Calculated properties

Crystal	Symmetry	System	Method	Remark	ΔH$_f$ [eV atom⁻¹]	experiment
ilmenite-type MgSnO3	R-3	-	PBE	-	-2.06	-
HfN$_3$Ti$_2$	P$\bar{3}$m1	-	WC	doubtful: it includes the strain energy of another functional's geometry	-1.86	-
alpha-Ga2O3	R-3c	-	r2SCAN	-	-2.07	Ga2O3 (C2/m): formation enthalpy -1080 kJ/mol (298 K)
Si2COS	Cc	-	PBE	-	-0.80	-
Bi$_2$GeTe$_4$	R3m	ultrathin sheet, 1 monolayer	r2SCAN+rVV10	doubtful: it includes the strain energy of another functional's geometry	-0.14	-
Ge3Sn3N8	Pm	-	PET-OMat-S (machine-learned potential)	-	0.13	-
PdPt$_3$Si$_4$	P2$_1$/m	-	PBEsol	-	-0.72	-
C$_2$Ge$_3$O$_4$Si	C2	-	optB88-vdW	doubtful: it includes the strain energy of another functional's geometry	-0.89	-
CaSb$_2$	P2$_1$/m	-	PET-OMat-S (machine-learned potential)	-	-0.60	-
FeCoB2	P21/m	-	r2SCAN	doubtful: it includes the strain energy of another functional's geometry	-0.23	-
Ta4Nb2N3	C2/m	-	r2SCAN	-	-1.06	-
BaSrPt2Sb6	Amm2	-	MACE-MPA-0 (machine-learned potential)	-	-0.54	-
CuO$_2$Sn	P4mm	-	SevenNet-0 (machine-learned potential)	doubtful: it includes the strain energy of another functional's geometry	-0.90	-
Mo$_2$Se$_3$Te	Pmc2$_1$	ultrathin sheet, 1 monolayer	PBE+D3(BJ)	-	-0.45	-
Bi$_2$Sb$_2$Se$_5$Te	-	ultrathin sheet	PET-OMAD-S (machine-learned potential)	-	-0.26	-
2H-SSeW	P6$_3$mc	-	LDA	doubtful: it includes the strain energy of another functional's geometry	-0.80	-